r2SCAN with a full core hole predicts that an O atom (neighbours Ga at 1.96 Å (which has 4 O), In at 2.19 Å (5 O), In at 2.21 Å (5 O), In at 2.25 Å (5 O); 2.71 Å from the defect) at an O vacancy (charge +2; the missing O was bonded to 2 In, 1 Ga and 1 Zn; nearest metals Ga at 2.1 Å, In at 2.2 Å, In at 2.7 Å, Zn at 2.9 Å and Ga at 3.1 Å) in low-density non-crystalline InGaZnO₄ (mass density 4.75 g/cm³) (remark: such values missed their lab check; a learned potential made the glass; includes a lasting rearrangement of the glass) has a defect-induced shift of the same atom's O K-edge onset of 0.15 eV and a defect-induced shift of the same atom's O K-edge absorption centroid of 0.04 eV.